DFT results

We ran DFT (r2SCAN) on NaPtF5 in C2/c and found that its electrons per atom (filled shells, Pt 5d) is 7.3, its band centre from the valence band top (filled shells, Pt 5d) is -3.62 eV, its electrons per atom (filled shells, F 2p) is 5.6 and its band centre from the valence band top (filled shells, F 2p) is -3.58 eV.